## splitting of surface-bound SiH3Cl into adsorbed SiH3 and one chlorine adatom on the silicon-terminated (112) face of tetragonal WSi2 precovered with 16.9 fluorine atoms per square nanometer, cell cross-section 1.24 nm^2
harmonic transition-state theory on RPBE//rev-vdW-DF2 results
remark: the surface itself rearranges; the layer rearranges into a higher form than its reference, and a lower one may exist; the layer has a lower arrangement that the search missed; may include a further rebuilding of the surface
log10 of the reverse reaction rate per site in s⁻¹ at unit coverages and 300 °C: -17.4

## wurtzite aluminium nitride, Ni-on-Al substitution, q = -1, S = 1, approx. Cs point group
HSE results
sum of Al atomic spin populations: 0.03 electrons
sum of N atomic spin populations: 0.25 electrons
sum of Ni atomic spin populations: 1.72 electrons

## N_Si–H complex near the Si(001)/HfO2 interface, at a depth of 2.1 Å in Si, measured from interface 1 between its upper (001) face and HfO2
HSE results
remark: one site in one model; its depth differs with its charge
net spin magnetic moment in charge state +2: 0.00 μ_B

## amorphous Ga-Zn oxide (Ga:Zn = 1:5), O atom (bonded to 3 Zn at 1.91 to 1.96 Å), defect-free, quenched sample 4
HSE06 on r²SCAN geometries results
remark: such values missed their lab check; a learned potential made the glass
¹⁷O QCC (C_Q): 3.83 MHz

## orthorhombic (Pca2_1) Hf0.5Zr0.5O2(001) ferroelectric capacitor with O-terminated RuO2(100) electrodes at zero bias, 10 cation planes thick, ordered alloy, rutile RuO2 strained to fit the film, abrupt single-domain model, polarization counted from cubic fluorite, at the interface that the polarization points toward
r²SCAN+rVV10 results
remark: not checked against measurements; the film reconstructed here
height of the first electrode layer above the film's outermost cations: 1.48 Å
buckling Δz of the first electrode plane: 0.53 Å
Bader charge per unit area of the electrode half nearer the interface: -2.38 e/nm²
mean Bader charge q_Bader of the film's outermost O: -1.15 e
maximum height of the film's O atoms above its outermost cation plane: 1.25 Å

## zinc blende gallium(III) phosphide (F-43m), Nb-on-Ga substitution, total spin moment of 1 μB in the +1 charge state and 2 μB in the 0 charge state
HISS results
remark: such values missed their lab check
reorganisation energy λ for q = +1, starting at the q = 0 equilibrium geometry: 0.14 eV
Huang–Rhys factor in charge state +1, starting from the geometry of charge state 0: 4.9
effective harmonic phonon energy of the q = +1 potential energy curve in the +1/0 configuration coordinate diagram: 26 meV
reorganisation energy λ for q = 0, starting at the q = +1 equilibrium geometry: 0.14 eV
Huang–Rhys factor in charge state 0, starting from the geometry of charge state +1: 4.8
effective harmonic phonon energy of the q = 0 potential energy curve in the +1/0 configuration coordinate diagram: 27 meV

## zinc blende SiGe (F-43m), interstitial F atom paired with a P-on-Si substitution, an ordered alloy, charge 0, Cs symmetry, local vibrational mode: the 3rd highest of 7, in a phonon gap
r²SCAN results
remark: its lab check passed, but had no case like this
wave number within the harmonic approximation: 324 cm-1
harmonic frequency calculated in the 64-atom host supercell with one k-point: 329 cm-1

## adsorbate-free Ru(0001), band of the antisymmetric deformation of CH3 bonded to C (mixed with the C-O stretch of O bonded to C and Ru; bend of CH bonded to two C and Ru; the 2nd highest in wavenumber of 3 such; one mode per cell) at the reacting site after the step Cu(acac)2 → Cu(acac)* + acac*, supercell cross-section 1.0 nm²
r²SCAN+rVV10 results
remark: such values missed their lab check in r2SCAN+rVV10; the product may have lower forms
wave number (harmonic): 1402 cm-1

## rhombohedral lanthanum aluminum oxide, Ca-on-La substitution, lowest-energy configuration for each charge state
HSEsol results
remark: not checked against measurements
(0/1−) defect level above the top of the valence band: 0.24 eV

## a shorted capacitor of tetragonal (P4mm) PbZr0.5Ti0.5O3 (001) between Ni(001) electrodes, 17 cation planes thick, ending in (Zr,Ti)O2, ordered alloy, fcc Ni strained to fit the film, abrupt single-domain model
r²SCAN+rVV10 results
remark: the same calculation in HSE06 missed its lab check; carriers spilled into the film in r2SCAN+rVV10, so barriers and fields reflect a pinned band edge, not the interface
Φn (P pointing away from the interface): 1.48 eV
electron SBH at the interface on the head side of the polarization vector: -0.21 eV
p-type Schottky barrier with polarisation pointing away from the interface: 1.35 eV
p-type SBH (polarization into the interface): 3.05 eV

## reaction CuI* + Al* → AlI* + Cu* on Al/Cu-terminated θ-CuAl2(101)
optB88-vdW//rev-vdW-DF2 results
remark: the same calculation in rev-vdW-DF2 missed its lab check
E_act vs. separately adsorbed reactants: 0.29 eV

## SiF2I2 adsorbed on Si/Ti-terminated Ti5Si3(0001)
detailed balance with unit sticking on r²SCAN+rVV10//rev-vdW-DF2 results
remark: the same calculation in rev-vdW-DF2 missed its lab check on binding energies; run without spin, with rev-vdW-DF2's change with spin added; the program warned about an electronic state; an adsorbate has partly split
log10 of the desorption rate constant in s⁻¹ at 200 °C: -11.1
log10 of the desorption rate constant in s⁻¹ at 300 °C: -6.2
log10 of the desorption rate constant in s⁻¹ at 400 °C: -2.8

## luzonite Ga3AlAs4, Ba-on-Al substitution, ordered alloy
G0W0 from r²SCAN + r²SCAN relaxation energies results
remark: not converged with the cell's size; not checked against measurements
(1+/0) defect level above the top of the valence band: 0.39 eV
(0/1−) defect level above the top of the valence band: 0.79 eV

## (110) face of In0.5Ga0.5As with no preadsorbed species, etch step HF(g) → F (on 1 Ga) + H (on 1 As) (HF splitting its H-F bond, starting over Ga and As), supercell cross-section 1.46 nm²
r²SCAN+rVV10 results
remark: the alloy is an ordered stand-in; charges from the smooth valence density
AIM atomic charge of the reacting As at the TS geometry: -0.64 e
AIM atomic charge of the reacting Ga at the TS geometry: 0.93 e
AIM atomic charge of the reacting F at the TS geometry: -0.74 e
AIM atomic charge of the reacting H at the TS geometry: 0.31 e

## a-InGaZnO (In:Ga:Zn = 2:3:1), In atom (bonded to 5 O; 2.70 Å from the defect) at interstitial H (charge +1; as a hydroxyl; nearest metals Zn at 2.5 Å, Ga at 2.6 Å, In at 2.6 Å, In at 2.7 Å and In at 2.7 Å)
r²SCAN results
remark: such values missed their lab check, which had only other elements; a learned potential made the glass
¹¹⁵In nuclear quadrupole coupling constant (C_Q): 116 MHz
asymmetry parameter η of the electric field gradient tensor: 0.31

## bare hexagonal La2O3(0001), O atom (bonded to C, and to La of the surface; one of 3 alike) of intact adsorbed Mo(CO)6, coverage 0.83 per nm²
r²SCAN+rVV10 results
remark: a bond of the surface opens
O–C bond length: 1.15 Å
interatomic distance of the O-La bond (adsorbate to substrate): 3.07 Å
perpendicular height above the outermost heavy atom of the adsorbate-free substrate: 2.3 Å